First-principles data

The (0001) face of PbAs2O6 (P-31m) (another cut) was studied in DFT-r2SCAN (remark: may be polar), where its E_surf equals 1.79 J m⁻².
The (112) surface of Sr2La3In2TaO12 (P-1) was studied in DFT-r2SCAN, where its E_surf equals 1.05 J m⁻².
The (1 0 1) face of La2MgAl2O7 (P-42_1m) was studied in DFT-r2SCAN, where its E_surf equals 1.25 J m⁻².
Within DFT-r2SCAN, the (1 0 0) face of AuIn (Fm-3m) is found to have an E_surf of 0.43 J m⁻².